## substitutional Cl on the O site in amorphous Ga-Zn-O (Ga:Zn = 2:1), at an O site originally bonded to Ga at 1.83 Å, Ga at 1.84 Å, Zn at 2.02 Å
HISS results
remark: a learned potential made the glass; not checked against measurements; one site in one model; includes a lasting rearrangement of the glass
Fermi level, counted upwards from the conduction band minimum, at which the ion takes two electrons and parts into a neutral O vacancy and a distant ion (charge +1): -0.19 eV

## Al(CH<sub>3</sub>)<sub>2</sub>* + CuI* -> Al(CH<sub>3</sub>)<sub>2</sub>I* + Cu* on Al/Cu-terminated η2 CuAl (001) (lattice parameters b < c < a)
harmonic transition-state theory on optB88-vdW//rev-vdW-DF2 results
remark: the same calculation in rev-vdW-DF2 missed its lab check on barriers
log10(k<sub>f</sub>/s⁻¹) at 200 °C, per site at unit coverages: 5.4
log10(k<sub>f</sub>/s⁻¹) at 300 °C, per site at unit coverages: 6.7
log10(k<sub>f</sub>/s⁻¹) at 400 °C, per site at unit coverages: 7.6
log10(k<sub>rev</sub>/s⁻¹) at 300 °C, per site at unit coverages: 8.7